DFT (PBEsol) predicts that polar orthorhombic (Pca21) Hf₀.₇₅Zr₀.₂₅O₂ with Ge on 3.12% of the cation sites (stress-free, one quasi-random Hf23Zr8GeO64 cell) (remark: not checked against measurements) has a theoretical band gap (counting any defect levels) of 3.8 eV.
HSE06 on r2SCAN+rVV10 geometries predicts that zinc blende AlN with Sr on 8.33% of the cation sites and Zr on 8.33% of the cation sites (stress-free, one quasi-random Al40Sr4Zr4N48 cell) (remark: this method missed its lab check) has a theoretical band gap (counting any defect levels) of 3.0 eV.
HSE06 on r2SCAN+rVV10 geometries gives P42/nmc tetragonal HfO₂, Gd on 12.5% of cation sites, compensating O vacancies on 3.12% of O sites (clamped to the polar phase's (001) plane at -2% biaxial strain, in its own lowest orientation, one quasi-random Hf28Gd4O62 cell) (remark: not checked against measurements; the tetragonal cell is distorted, and is tetragonal only on average; 4f levels left out) a theoretical band gap (counting any defect levels) of 6.0 eV.
HSE06 on r2SCAN+rVV10 geometries predicts that polar orthorhombic (Pca21) ZrO2 with Ga on 6.25% of the cation sites and compensating vacancies on 1.56% of the O sites (clamped to the polar phase's (001) plane at 0% biaxial strain, in its own lowest orientation, one quasi-random Zr30Ga2O63 cell) (remark: not checked against measurements) has a theoretical band gap (counting any defect levels) of 5.1 eV.
HSE06 on r2SCAN+rVV10 geometries gives wurtzite Zn₀.₆₇Mg₀.₃₃O with indium substituted on 8.33% of cation sites and a compensating cation-vacancy concentration of 4.17% of cation sites (stress-free, one quasi-random Zn26Mg16In4O48 cell, uniform polarization reversal through the layered hexagonal structure) a theoretical band gap (at the transition state) of 3.0 eV.
HSE06 on r2SCAN+rVV10 geometries predicts that Mg- and Mo-codoped o-ZrO₂ (Pca2₁), Mg at 6.25% and Mo at 6.25% of the cation sublattice (stress-free, one quasi-random Zr28Mg2Mo2O64 cell, uniform polarization reversal through the tetragonal structure) has a theoretical band gap (at the transition state) of 3.4 eV.
HSE06 on r2SCAN+rVV10 geometries gives layered hexagonal AlN alloyed with Zn and Sn (4.17% and 4.17% of the cation sublattice, respectively), flat layers imposed (stress-free, one quasi-random Al44Zn2Sn2N48 cell) (remark: this method missed its lab check) a theoretical band gap (counting any defect levels) of 4.0 eV.
HSE06 on r2SCAN+rVV10 geometries gives a HfSSe (Se-Hf-S from the bottom) on GaSe bilayer in AbbA BaC stacking (sites lettered from the bottom, anions in capitals, strained to a common lattice) (remark: not checked against measurements) a theoretical band gap of 1.4 eV.
optB86b-vdW predicts that HfSe₂ under ZrSSe (S-Zr-Se from the bottom), AbC BaC-stacked bilayer (sites lettered from the bottom, anions in capitals, strained to a common lattice) (remark: not checked against measurements) has a theoretical band gap of 0.4 eV.
DFT (LDA) predicts that zinc blende AlN co-doped with 4.17% Ca and 4.17% Sn on the cation sites (stress-free, one quasi-random Al44Ca2Sn2N48 cell) (remark: the same calculation in HSE06 missed its lab check) has a theoretical band gap (counting any defect levels) of 2.0 eV.
HSE06 on r2SCAN+rVV10 geometries gives Sr/Ti co-substituted wurtzite GaN with cation-site fractions of 4.17% Sr and 4.17% Ti (stress-free, one quasi-random Ga44Sr2Ti2N48 cell, uniform polarization reversal through the layered hexagonal structure) a theoretical band gap (at the transition state) of 2.6 eV.
DD-PBE0 on r2SCAN+rVV10 geometries gives Ti-site co-doped Ruddlesden-Popper Sr₅Ti₄O₁₃ (1 Al + 1 Nb per 2-formula-unit cell) (lowest arrangement found, stress-free, space group C2) (remark: not checked against measurements) a theoretical band gap of 3.5 eV.
HSE06 on r2SCAN+rVV10 geometries predicts that a rutile TiO₂ supercell of 16 formula units with 3 Ti replaced by B and another 1 B added interstitially (lowest arrangement found, stress-free, space group P1) (remark: not checked against measurements; the rutile cell can't hold a distortion that may lower it) has a theoretical band gap of 3.6 eV.
HSE06 on r2SCAN+rVV10 geometries predicts that wurtzite Al0.67Sc0.33N with Ca on 2.08% of the cation sites and Si on 2.08% of the cation sites (stress-free, one quasi-random Al30Sc16SiCaN48 cell, uniform polarization reversal through the layered hexagonal structure) has a theoretical band gap (at the transition state) of 3.0 eV.
HSE06 on r2SCAN+rVV10 geometries predicts that Dy-substituted GaN in the zinc blende structure, with a Dy cation site fraction of 4.17% (stress-free, one quasi-random Ga46Dy2N48 cell) (remark: this method missed its lab check; 4f levels left out) has a theoretical band gap (counting any defect levels) of 3.1 eV.
DFT (PBEsol) gives polar orthorhombic (Pca21) ZrO2 with Mg on 3.12% of the cation sites, compensating vacancies on 1.56% of the O sites and uncompensated vacancies on 1.56% of the O sites (stress-free, one quasi-random Zr31MgO62 cell) (remark: not checked against measurements) a theoretical band gap (counting any defect levels) of 1.5 eV.
HSE06 on r2SCAN+rVV10 geometries predicts that the polar Pca2₁ phase of Hf₀.₅Zr₀.₅O₂ with 6.25 cat.% Mg and compensating vacancies on 3.12% of O sites ((111) film at -2% biaxial strain, one quasi-random Hf15Zr15Mg2O62 cell) (remark: not checked against measurements) has a theoretical band gap (counting any defect levels) of 5.4 eV.
HSE06 on r2SCAN+rVV10 geometries gives Be,O-codoped wurtzite Al₀.₇₅Sc₀.₂₅N with 8.33% of the cation sites occupied by Be and 8.33% of the anion sites by O (stress-free, one quasi-random Al32Sc12Be4N44O4 cell, lowest unconstrained path found for polarization reversal in 48 formula units) a theoretical band gap (at the transition state) of 4.1 eV.
DFT (LDA) predicts that sulfur-substituted monoclinic HfO₂, space group P21/c, with S on 3.12% of anion sites (stress-free, Hf32O62S2 cell) (remark: not checked against measurements) has a theoretical band gap (counting any defect levels) of 2.6 eV.
r2SCAN+rVV10 gives zinc blende GaN co-doped with 4.17% Ca and 4.17% Sn on the cation sites (stress-free, one quasi-random Ga44Ca2Sn2N48 cell) (remark: the same calculation in HSE06 missed its lab check) a theoretical band gap (counting any defect levels) of 1.4 eV.
HSE06 on r2SCAN+rVV10 geometries gives tetragonal Hf₀.₇₅Zr₀.₂₅O₂ in P42/nmc with non-compensating O vacancies at 6.25% of the O sites (stress-free, one quasi-random Hf24Zr8O60 cell) (remark: not checked against measurements) a theoretical band gap (counting any defect levels) of 1.3 eV.
HSE06 on r2SCAN+rVV10 geometries gives AbBcA BaCcB-stacked bilayer In₂S₃ (α-In₂Se₃ structure) with the tetrahedral sides facing outward (at +2% biaxial strain, sites lettered from the bottom, anions in capitals) (remark: not checked against measurements) a theoretical band gap of 1.7 eV.
DFT (r2SCAN) predicts that polar orthorhombic (Pca21) Hf0.5Zr0.5O2 with Sr on 6.25% of the cation sites and W on 6.25% of the cation sites (stress-free, one quasi-random Hf14Zr14Sr2W2O64 cell) (remark: not checked against measurements) has a theoretical band gap (counting any defect levels) of 3.0 eV.
DFT (PBEsol) predicts that silicon- and carbon-doped cubic rocksalt Al₀.₆₇Sc₀.₃₃N (4.17% of cation sites and 4.17% of anion sites, respectively) (stress-free, one quasi-random Al30Sc16Si2C2N46 cell) (remark: the same calculation in HSE06 missed its lab check) has a theoretical band gap (counting any defect levels) of 1.1 eV.